DFT results

Task: estimate the LAK on r2SCAN geometries result for a Ga atom (with a share of the trapped electrons; neighbours O at 1.90, 1.90 and 1.91 Å; nearest metal Zn at 2.49 Å; 1.42 Å from the defect) at an O vacancy (charge 0; the missing O was bonded to 2 Ga and 2 Zn; nearest metals Ga at 1.4 Å, Zn at 1.6 Å, Zn at 2.3 Å, Ga at 2.4 Å and Zn at 3.5 Å) in non-crystalline InGaZnO₄ (remark: such values missed their lab check; a learned potential made the glass).
Answer: ⁷¹Ga C_Q -16.8 MHz and electric field gradient asymmetry parameter 0.74